1. single Ru atom adsorbed on the Ag(111) surface at a biaxial tensile strain of 3%: r²SCAN+rVV10 distance to the nearest Ag atom (at the easiest hop's saddle) 2.62 Å, height above the clean surface's outermost atom (at the easiest hop's saddle) 1.89 Å, Bader charge (at the easiest hop's saddle) 0.14 e, magnitude of its Hirshfeld spin moment (at the easiest hop's saddle) 2.81 μB